{"compound": "HfZrO4", "space_group": "I41/a", "system": "(110) surface, 5.4 Å film", "method": "TPSS", "IP [eV]": 5.2}
{"compound": "BN", "space_group": "P-6m2", "system": "sheet, 1 layer", "method": "r2SCAN+rVV10", "IP [eV]": 6.0}